First-principles data

| Formula | Space group | System | Theory | Remark | Result |
|---|---|---|---|---|---|
| bixbyite Y2O3 | - | Ge-on-Y substitution adjacent to a H interstitial defect (Ge_{Y}–H_{i}), C1 geometry, q = 0 | RPBE at r2SCAN's lattice | - | bond length H-O (at the defect) 1.003 Å |
| the reaction Cu(hfac)(cod)* → Cu(CF3C(O)CC(CF3)O)(cod)* + H* on Al-terminated θ-CuAl2(001) precovered with 13.7 H per nm² | - | 1.83 nm² cell, cod: 1,5-cyclooctadiene, hfac: hexafluoroacetylacetonate | r2SCAN+rVV10//rev-vdW-DF2 | the same calculation in rev-vdW-DF2 missed its lab check on clean surfaces' barriers; the surface itself rearranges; the layer rearranges into a higher form than its reference, and a lower one may exist; an adsorbed state may be short-lived; it may split as it lands; may include a further rebuilding of the surface | activation barrier from the adsorbed reactant 3.53 eV |
| the gas-phase abstraction Ru(CH2CHCHCH2)(PhEt) + O → Ru(cyclo[C(CHCH3)CHCHCHCHCH])(CH2CHCHCH2) + OH | - | PhEt: ethylbenzene | ωB97X-D3(BJ) | - | C-H distance (reacting bond in the first reactant) 1.10 Å; C-H Mayer bond order (reacting bond in the first reactant) 0.94; Hirshfeld charge on the Ru in the first reactant 0.32 e; Hirshfeld charge on the C at the reaction site in the first reactant -0.07 e |
| short-circuited V(110)/Pca2_1-Hf0.5Zr0.5O2(001)/V(110) heterostructure | - | 8 cation planes thick, ordered alloy, bcc V strained to fit the film, abrupt single-domain model, polarization counted from cubic fluorite, polarized from bottom to top, with one O moved from the film's outermost layer into the electrode at the bottom interface, one per 79 Å², neutral cell, planes counted from the interface that the polarization points away from | r2SCAN+rVV10 | not checked against measurements | mean cation Bader charge in cation plane 1 2.28 e; mean cation Bader charge in cation plane 2 2.67 e; mean cation Bader charge in cation plane 3 2.67 e; mean cation Bader charge in cation plane 4 2.67 e; mean cation Bader charge in cation plane 5 2.67 e; mean cation Bader charge in cation plane 6 2.67 e |
| clean NiAl(110) | - | Cl atom (bonded to W) of intact adsorbed WCl6, surface coverage 1.08 nm⁻² | r2SCAN ΔSCF on r2SCAN+rVV10 geometries | its lab check passed, but had no case like this; partly dissociated, with a bond stretched by over 18%; may be in another magnetic state; at best metastable, as a reacted form is lower; a charge-transfer final state, so the main line may lie higher | core-level Cl 2p3/2 binding energy (from the Fermi level, calibrated to one measured line) 197.42 eV |
| amorphous In-Zn oxide (In:Zn = 2:1) | - | O atom (bonded to 2 In and 2 Zn; 3.91 Å from the defect) at interstitial H (charge -1; as a hydroxyl; nearest metals In at 2.2 Å, In at 2.5 Å, Zn at 2.5 Å, In at 2.9 Å and Zn at 3.2 Å) | r2SCAN | not checked against measurements; a learned potential made the glass; it may ionize in a larger cell; metals trap two of the electrons, and in HSE06 such forms are almost never as stable as charge +1; without the cell's charged background, about 0.2 eV higher per unit of positive charge; with the core hole its sign may differ | initial-state O 1s binding-energy shift (relative to its element's mean in the defect-free film) 0.21 eV; initial-state O 1s binding-energy shift (relative to the same atom without the defect) 0.07 eV |
| α-cristobalite SiO2(101) with 4.9 single silanols per nm² | - | surface O atom (bonded to Si, and to Cr of the adsorbate; 0.1 Å above the adsorbate-free surface's top heavy atom) beside the adsorbed product of the step O-CrO2Cl* + H2O → O-CrO2(OH)* + HCl (earlier: CrO2Cl2 binds at O-H and loses Cl as HCl), coverage 0.61 per nm² | HSE06 ΔSCF on r2SCAN+rVV10 geometries | its lab check passed, but had no case like this; the product may have lower forms | core-level O 1s binding energy (from the vacuum level of the adsorbate-free surface, calibrated to one measured line) 537.62 eV; core-level O 1s binding-energy shift (relative to the substrate's own line) -0.34 eV |
| GaMe3 adsorbed on GaN(0001), with three Cl for every four top Ga atoms | - | undissociated, 0.95 molecules/nm² | r2SCAN+rVV10 | partly dissociated, with a bond stretched by over 18%; the slab has an unscreened polarization field; at best metastable, as a reacted form is lower in r2SCAN+rVV10; a bond of the surface opens | net Bader charge on the adsorbate 0.32 e; vacuum level shift on adsorption -0.75 eV |
| AlH3I* + Cu* → AlH2I* + CuH* step on Al/Cu-terminated η2-phase CuAl(001) in the b < c < a axis setting | - | - | rev-vdW-DF2 | the saddle is only one stage's, and another may be higher; DFT didn't follow the whole path | Al-H distance in the transition state (breaking bond) 3.05 Å; H-Cu distance in the transition state (forming bond) 1.63 Å; magnitude of the transition state's imaginary frequency (rigid slab) 365 cm-1; net Bader charge on the adsorbate in the transition state -1.31 e; zero-point correction to the forward barrier -0.09 eV |
| ordered In0.25Al0.75P | P-43m, no. 215 | Sb-on-In substitution (Sb_{In}), alloy with an ordered atomic arrangement | HSE06 | the host's gap may be too narrow | transition level above valence band (+2/+1) 1.26 eV; transition level below conduction band (+2/+1) 1.14 eV; transition level above valence band (+1/0) 1.66 eV; transition level below conduction band (+1/0) 0.74 eV |
| amorphous HfO2 surface at a coverage of 6.7 OH per nm² | - | Br atom (in Br3Si; bonded to Si; one of 3 alike) of reacted SiBr4 (split into Br3Si (on O) and Br (on Hf)), surface coverage 0.84 nm⁻² | HSE06 ΔSCF on r2SCAN+rVV10 geometries | not checked against measurements; one small patch, and a learned potential made the glass; other products may be lower | core-level Br 3d5/2 binding-energy shift (relative to Br bonded to Si in gaseous SiBr4) -2.02 eV |
| In2O3:Hf (Ia-3, [Hf] = 4.8×10²⁰ cm⁻³, 1.56% of In sites) | - | charge-neutral periodic doping, site bonded to 6 oxygen atoms, cell fixed to the undoped r2SCAN lattice, dopant site symmetry 2, no spin-orbit interaction | r2SCAN | not checked against measurements; another form is close in energy, and other methods may prefer it | Fermi level above the conduction band edge (undoped host with as many electrons in rigid bands) 0.845 eV; density of states at the Fermi level (undoped host with as many electrons in rigid bands) 1.1e+21 per eV per cm³ |
| CH4 on clean Ru(10-10) | - | undissociated, 1.09 molecules/nm² | vdW-DF2 | the same calculation in r2SCAN+rVV10 missed its lab check | adsorption energy (negative if bound) -0.15 eV |
| SiGe oxide etching by OH⁻(aq) (cluster Ge(OH)3-OSiH3, Ge-O bond broken) | - | plus 6 explicit H2O, etchant conc. 1 M, proceeding associatively | ωB97M-V/SMD//B3LYP-D4 | this method missed its lab check | electronic energy of the product complex relative to the separated reactants -97.5 kJ/mol |
| F-43m CdTe containing 9.0×10²⁰ cm⁻³ of Br_Te defects (6.25% of Te sites) | - | non-SOC calculation, ordered array of charge-neutral dopants, undoped r2SCAN+rVV10 cell parameters | r2SCAN | not checked against measurements | number of free electrons per dopant 1 |
| the aqueous cleavage of the Si-C bond of Si(OH)3-CH3 (a cluster model of a low-k organosilicate) by OH⁻ | - | 2 further explicit waters, etchant at 1 mol/L, associative path | ωB97M-V/SMD//B3LYP-D4 | this method missed its lab check; the change with temperature is unreliable; B3LYP-D4 and ωB97M-V disagree, so the saddle may be misplaced | Gibbs energy barrier at 80 °C (largest rise from the reactants or any minimum reached first) 123.1 kJ/mol; log10 of the Eyring rate per bond in s⁻¹ (80 °C, 1 mol/L of etchant) -5.3 |
| decomposition of adsorbed Mo(PF3)6 to adsorbed Mo(PF3)5 and adsorbed PF3 on Mo(110) with 6.8 preadsorbed O atoms per nm² | - | A = 1.75 nm² | rev-vdW-DF2 | this method puts whole depositions too far uphill; a bond is so stretched that an adsorbate may be little more than its pieces | reaction energy (each species adsorbed separately) -0.80 eV |
| clean hexagonal La2O3(0001) | - | O atom (bonded to C; O-C 1.14 Å) of intact adsorbed Mo(CO)6, surface coverage 0.83 nm⁻² | r2SCAN ΔSCF on r2SCAN+rVV10 geometries | not checked against measurements; a bond of the surface opens | initial-state part of the O 1s shift (relative to O bonded to C in gaseous hexacarbonylmolybdenum) -0.78 eV |
| amorphous Ga-Zn oxide (Ga:Zn = 2:1) | - | O atom (neighbours Ga at 1.83 Å (which has 4 O), Ga at 1.86 Å (4 O), Zn at 1.89 Å (4 O)), defect-free, quenched sample 5 | r2SCAN ΔSCF | not checked against measurements; a learned potential made the glass | core-level O 1s binding-energy shift (relative to its element's mean in the defect-free film) 0.14 eV |
| buckled-dimer Si0.5Ge0.5(100)p(2×2) surface without adsorbates | - | S atom (bonded to 2 H, and to Si of the surface) of intact adsorbed H2S, surface coverage 0.82 nm⁻² | HSE06 ΔSCF on r2SCAN+rVV10 geometries | not checked against measurements; one random arrangement of the alloy; at best metastable, as a reacted form is lower | core-level S 2p3/2 binding-energy shift (relative to S bonded to 2 H in gaseous H2S) -0.81 eV |
| gallium zinc oxide (amorphous, 1 Ga per 2 Zn) | - | O atom (bonded to 1 Ga and 3 Zn; 3.79 Å from the defect) at an O vacancy holding one H (charge +1; as H on metal; the missing O was bonded to 1 Ga and 2 Zn; nearest metals Ga at 1.7 Å, Zn at 1.9 Å, Zn at 3.3 Å, Zn at 3.3 Å and Ga at 3.3 Å) | HSE06 on r2SCAN geometries | such values missed their lab check; a learned potential made the glass | quadrupole coupling C_Q of ¹⁷O -2.40 MHz |
| amorphous multicomponent oxide with In, Ga and Zn cations in a mole ratio of 2:1:2 | - | O atom (neighbours Zn at 1.99 Å (which has 4 O), In at 2.06 Å (5 O), In at 2.14 Å (6 O)), defect-free, melt-quenched sample 4, broadened by 1 eV, energy scale aligned to the experimental peak of ZnO | r2SCAN with a full core hole | not checked against measurements; a learned potential made the glass | peak cross-section of the O K-edge absorption (1st of 4 peaks) 0.90 Mb; peak cross-section of the O K-edge absorption (2nd of 4 peaks) 0.78 Mb; peak cross-section of the O K-edge absorption (3rd of 4 peaks) 0.63 Mb; peak cross-section of the O K-edge absorption (4th of 4 peaks) 0.46 Mb |
| hexagonal 2H-WSe2 (P63/mmc) with W sites 3.12% occupied by Re (5.0×10²⁰ dopants/cm³) | - | bulk, neutral dopants in a periodic supercell, pristine r2SCAN+rVV10 lattice constants, C2v site symmetry, SOC neglected | LAK on r2SCAN+rVV10 geometries | not checked against measurements; another form is close in energy, and other methods may prefer it; one dopant per cell can't show mixed charge states | number of free carriers per dopant in the host's bands 0.00 |
| indium zinc oxide (amorphous, 1 In per 3 Zn) | - | Zn atom (bonded to 4 O; 2.89 Å from the defect) at an O vacancy holding two H (charge +2; as one H on metal and a hydroxyl; the missing O was bonded to 4 Zn; nearest metals Zn at 1.9 Å, Zn at 1.9 Å, Zn at 2.1 Å, Zn at 3.2 Å and Zn at 3.4 Å) | r2SCAN | not checked against measurements; a learned potential made the glass; without the cell's charged background, about 0.2 eV higher per unit of positive charge; with the core hole its sign may differ | initial-state Zn 1s binding-energy shift (relative to its element's mean in the defect-free film) -0.07 eV; initial-state Zn 1s binding-energy shift (relative to the same atom without the defect) 0.08 eV |
| β-Si3N4(0001) surface terminated with 6.0 NH2 and 6.0 NH per nm² | - | band of the scissor of NH2 bonded to Si (the higher in wavenumber of 2 such; one mode per cell) at the reacting site after the step N-H* + N-Hf(NH2)3* → (N)2Hf(NH2)2* + NH3 (earlier: HfCl4 binds at N-H and loses Cl as HCl, then NH3 replaces the grafted group's Cl with NH2, releasing HCl (three times)), simulation cell of 1.5 nm² | r2SCAN+rVV10 | such values missed their lab check in r2SCAN+rVV10; the product may have lower forms | harmonic wavenumber 1614 cm-1; harmonic wavenumber with D in place of H 1199 cm-1 |
| amorphous SiBCN with 8% H (modelled as Si28B24N54C8H10) | - | reaction B-C + HBr → B-Br + H-C of one molecule with one B-C bond, at one 1.57 Å bond picked as typical, with the attacked B bonded to 2 N and 1 C, and the leaving C to 2 B and 2 Si at angles of 108°, 113° and 114° to the bond | transition-state theory on r2SCAN+rVV10 | not checked against measurements; the glass is a bond-switching model; other bonds change too; this glass's gap and easiest reactions may be those of defects; may be several orders of magnitude too high; no tunnelling or back reaction | log10 of the rate constant in s⁻¹ (once the molecule is beside the bond, 25 °C) -9.5; log10 of the rate per bond in s⁻¹ (in equilibrium with the gas at 1 bar, 25 °C) -56.0 |
| reaction 2 Ni(EtCp)2(g) + SiH3Cl(g) → Ni2Si(s) + 4 cyclo[C(CHCH3)CHCHCHCH](g) + 3 H2(g) + HCl(g) | - | - | optB88-vdW//rev-vdW-DF2 | this method missed its lab check, putting depositions too far uphill | electronic reaction energy 1.95 eV; reaction free energy with each gas at 1 bar (200 °C) -1.99 eV; reaction free energy with each gas at 1 bar (300 °C) -2.67 eV; reaction free energy with each gas at 1 bar (400 °C) -3.37 eV |
| H interstitial in amorphous In-Ga-Zn-O (In:Ga:Zn = 4:1:1) | - | number of atoms: 174, sample index: 1, Fermi level: CBM, reference: ½H2 | HISS | a learned potential made the glass; not checked against measurements | formation energy at the most stable site (charge -1, counting only the hydride at -1) 0.63 eV |
| free-standing (100)-oriented anatase TiO2 film (I41/amd, 8 cation layers thick) | - | 2×1 supercell, 3 × (O adsorbed as peroxide) per 72 Å² cell on each surface | one-shot HSE06 on r2SCAN+rVV10 orbitals and geometries | not checked against measurements | surface energy (mean of both faces, relative to the crystal and free O2 at 0 K) 1.33 J/m2; energy change from the bare film (per O added as a peroxide, taking up O2, negative if favorable) 0.966 eV; change in ionisation energy from the bare film (from the bulk band edge, mean of both faces) 0.25 eV |
| initially bare 4H-SiC(11-20) after adsorption of 7.5 Cl per nm² | - | removal of one surface atom as SiCl4(g), cell area 1.07 nm² | HSE06//r2SCAN+rVV10 | not checked against measurements; an upper bound | removal energy (at the easiest site found, with any ligands taken from the surface) 2.92 eV |
| alpha-Al2O3 | R-3c, no. 167 | F-on-O substitution adjacent to a Hf-on-Al substitution (F_{O}–Hf_{Al}), charge +1, spin 1/2, about C1 symmetry, nucleus: F with 2 Al at 1.77 to 1.96 Å and 1 Hf at 2.10 Å, part of the defect, 2.1 Å from the atom with the most spin | HSE06 | in a test radical the isotropic part was over 25% off the all-electron value | isotropic ¹⁹F hyperfine coupling a 314 MHz; axial ¹⁹F hyperfine coupling b (A∥ = a + 2b) 80.5 MHz |
| wurtzite GaN with Sr on 8.33% of the cation sites and Hf on 8.33% of the cation sites | - | stress-free, one quasi-random Ga40Sr4Hf4N48 cell | r2SCAN+rVV10 | this method missed its lab check | optical permittivity perpendicular to c 5.77; optical permittivity along c 5.95 |